{"compound": "YNi₄As₂", "space_group": "P4₂/mnm", "method": "MACE-MPA-0 (machine-learned potential)", "volume [Å³ per atom]": 14.3}
{"compound": "Sn3Si13", "space_group": "Pm", "system": "Ga substituting for Sn (site 2 of 3), 1 in 6", "method": "r²SCAN-L", "remark": "doubtful: it includes the strain energy of another functional's geometry", "substitution energy [eV]": -0.38}
{"compound": "ZnAl₄As₄Se", "space_group": "R3m", "method": "MACE-MPA-0+D3(BJ) (machine-learned potential)", "shear modulus (Hill average) [GPa]": 33.96, "Young's modulus (Hill average) [GPa]": 89.75, "elastic constant C11 [GPa]": 137.5, "elastic constant C12 [GPa]": 61.77, "elastic constant C13 [GPa]": 51.45, "elastic constant C33 [GPa]": 148.9}
{"compound": "Sr₂B₂S₅", "space_group": "P1", "system": "neutral S self-interstitial, supercell size: 36 atoms, reference: pure elements", "method": "hybrid DFT (HSE06)", "formation energy [eV]": 0.25}